Calculated properties

RuO3* dissociation to RuO2* + O* on I/Ru(0001) with 5.9 I atoms/nm², slab area 1.02 × 10⁻¹⁴ cm² per cell
functional: harmonic transition-state theory on rev-vdW-DF2
remark: this method missed its lab check on clean surfaces' barriers; the saddle has no imaginary mode on a rigid slab; any barrier to entering the layer is left out
log10 γ (reaction probability per gas-phase collision with the surface, no blocking by the layer, 300 °C): 0.0

the reaction Mo(N(CH3)2)4(g) + 2 N2H4(g) → Mo(s) + 8 HCN(g) + 12 H2(g)
functional: r2SCAN+rVV10//rev-vdW-DF2
remark: this method missed its lab check, putting depositions too far uphill
ΔE_rxn (electronic): 14.35 eV
ΔG_rxn (200 °C, each gas at 1 bar): 0.18 eV
ΔG_rxn (300 °C, each gas at 1 bar): -2.13 eV
ΔG_rxn (400 °C, each gas at 1 bar): -4.48 eV

a-InGaZnO4 at a low density of 5.53 g/cm³, H atom (neighbours Ga at 1.67 Å (which has 3 O), Zn at 1.77 Å (3 O); nearest O at 2.67 and 2.73 Å) at an O vacancy holding one H (charge +1; as H on metal; the missing O was bonded to 2 In, 1 Ga and 1 Zn; nearest metals Ga at 1.7 Å, Zn at 2.0 Å, In at 2.6 Å, In at 2.9 Å and Ga at 3.2 Å)
functional: LAK on r2SCAN geometries
remark: such values missed their lab check, which had only other elements; a learned potential made the glass
²H QCC (C_Q): 0.077 MHz
quadrupolar asymmetry parameter ηQ: 0.07

monoclinic P21/c HfO2, film constrained in plane to the (001) net of the polar phase, biaxially strained by -2%, in its own energetically favored orientation
functional: r2SCAN+rVV10
crystal density: 10.507 g cm⁻³
effective polar optical phonon frequency: 365 cm-1

hydroxylated α-cristobalite SiO2(101) with 4.9 single silanols per nm², etch step (*CH2)(*O)2SiF + H(g) → (*O)2SiF• + *CH3 (H• breaking the Si-C back bond, from the C side; CH2 in place of one of the site's O neighbours), periodic surface cell, 1.63 nm² in area
functional: transition-state theory on ωB97M-V//r2SCAN+rVV10 with a CCSD(T) cluster correction
remark: this method missed its lab check on barriers; semilocal DFT tends to lower or remove radicals' barriers
log10 of the pseudo-first-order rate constant in s⁻¹ per free site, from the gas at 1 Torr and 25 °C: -21.5
log10 of the pseudo-first-order rate constant in s⁻¹ per free site, from the gas at 1 Torr and 250 °C: -10.1
log10 of the pseudo-first-order rate constant in s⁻¹ per free site, from the gas at 1 Torr and 600 °C: -4.1

a single Ru adatom on one layer of pseudomorphic Co on Rh(111)
functional: transition-state theory on r2SCAN+rVV10
remark: not checked against measurements; it's partly embedded in the top layer; functionals disagree on its spin; the added element's arrangement is assumed; the prefactor is assumed, and may be tenfold off; only a scale, as the barrier is under 3 kT
hopping rate per path in the easiest direction at 400 °C: 9.5e+11 s⁻¹

thermal ALD of RuSi on Ru/Si-terminated CsCl-type RuSi(110) from Ru(tmm)(CO)3, then SiH3Cl, doses: 10 Pa for 2 s then 100 Pa for 10 s, with 5 s purges, tmm: trimethylenemethane
functional: a mean-field microkinetic model on r2SCAN+rVV10//rev-vdW-DF2 (worse than guessing on published processes)
remark: this model missed its lab check; the model has no sink for the precursor's carbon, so any that stays limits growth; saturation is unsure, as dense layers rebuild the surface; no growth of RuSi, with solid SiC favoured; that may be false, as this functional puts deposition too far uphill; not yet steady
net Ru atom uptake per ALD cycle at 400 °C: 0.00 atoms/nm²
net Si atom uptake per ALD cycle at 400 °C: 0.0067 atoms/nm²

isolated Mo adatom on the clean p(2×2) buckled-dimer Si(100) surface
functional: transition-state theory on PBEsol with r2SCAN+rVV10's prefactor
remark: the same calculation in r2SCAN+rVV10 missed its lab check on barriers; it lies within the top layers, so is no ordinary adatom; probably depends on the cell's size; assumes that the spin changes freely along the path
hopping rate per path in the easiest direction at 25 °C: 2.3e-26 s⁻¹
hopping rate per path in the easiest direction at 100 °C: 1.5e-18 s⁻¹
hopping rate per path in the easiest direction at 250 °C: 1.3e-09 s⁻¹
hopping rate per path in the easiest direction at 400 °C: 0.00011 s⁻¹